{"formula": "Al4N2PAs", "sg": "Cm", "case": "on the lattice of Ga4N2PAs", "xc": "r2SCAN", "mean density of states in a window of roughly ±0.2 eV centred on E_F [states/eV per atom]": 0.063}